First-principles data

crystal; system; method; length of the Ta–Cl bond [Å]
aqueous [TaCl6]⁻ ion; octahedrally coordinated, singlet spin state; B3LYP-D4/C-PCM with no outer waters; 2.386